DFT results

Calculations on monoclinic CdS3SeZn3 (Cm) with GGA-PBEsol yield a ρ_calc of 4.703 g/cm³, an average distance from each atom to its closest neighbor of 2.361 Å, a length of lattice vector a of 14.50 Å, a lattice constant b of 3.913 Å, a lattice parameter c of 6.782 Å and a β (conventional cell) of 117.4 degrees.

Calculations on tetragonal FeGeNi6 (P4/mmm) (uniaxially strained by +0.8% along [001]) with PBEsol+DMFT yield a largest persistent d-electron local moment in the paramagnet of 2.575 μB and a largest instantaneous d-electron local moment of 2.788 μB.

Calculations on trigonal GeO6TaY (P312) ((0001) biaxial strain, ε = -2%) with mBJ yield a computed bandgap of 5.31 eV.

With r2SCAN+D3(BJ), we obtain for monoclinic C4H3BrN2 (P21/c) (2 GPa) (remark: without LO-TO splitting) a highest optical phonon frequency at Γ of 3196 1/cm.

Calculations on Cr2Ru3Sn (P4/mmm) (on the lattice of Cr2Ru3Al) with optB88-vdW+SOC yield a N(E) within ~0.2 eV of EF of 1.213 states/eV per atom, a largest local magnetic moment (spin contribution) of 1.163 μB and a largest magnitude of the atomic orbital moment μL of 0.022 μB.

Calculations on monoclinic MoS8Sn2Zr (C2/m) (uniaxially strained by -2.4% along [100]) with r2SCAN meta-GGA yield a N(E) within ~0.4 eV of EF of 0.424 states/eV per atom, an energy difference ΔE with respect to the unstrained lattice of 3.425 meV/atom and an axial stress under uniaxial loading (tensile positive) of -1.826 GPa.

Calculations on tetragonal CdNiSc2 (P4/mmm) with MACE-MPA-0 (machine-learned potential) yield a K0 of 76 GPa.

With PBEsol+D3(BJ), we obtain for monoclinic AgAu2CsSe2 (C2/m) (C2/m chemical order, 67% hetero-pairs) a computed bandgap of 1.72 eV.

Calculations on monoclinic Co3Cu7 (C2/m) with OFR2 (remark: doubtful: it includes the strain energy of another functional's geometry) yield a formation energy from the elements of 0.16 eV/atom.

Calculations on trigonal AuPb2Pt (P-3m1) with WC yield a formation energy from the elements of -0.16 eV/atom.

With r2SCAN meta-GGA, we obtain for trigonal CSc2 (P-3m1) (4 GPa) a length of lattice vector a of 3.286 Å, a lattice parameter c of 5.552 Å, a ρ_calc of 3.261 g/cm³, an average distance from each atom to its closest neighbor of 2.263 Å, a distance from carbon to the closest atom in its first coordination shell of 2.263 Å and a distance from carbon to the furthest atom in its first coordination sphere of 2.263 Å.

Calculations on trigonal Ga2LaSi2 (P-3m1) with r2SCAN meta-GGA yield a N(E) within ~0.2 eV of EF of 0.367 states/eV per atom.

With rev-vdW-DF2, we obtain for trigonal Sn2Te6Zr (P-31c) a N(E) within ~0.4 eV of EF of 0.732 states/eV per atom.

Calculations on trigonal Bi3Fe2O9Ru (P-3m1) with r2SCAN meta-GGA yield a N(E) within ~0.4 eV of EF of 0.272 states/eV per atom, an electron spin polarization in an energy window around EF of -80.29 % and a largest local magnetic moment (spin contribution) of 3.803 μB.

With HISS, we obtain for YInHf2O7 (Imma) a computed min. direct gap of 3.729 eV.

With GGA-PBEsol, we obtain for tetragonal Cd4Se5Sn (I4/mmm) (with the lattice vectors of Cd4SnS5) a computed bandgap of 0.00 eV.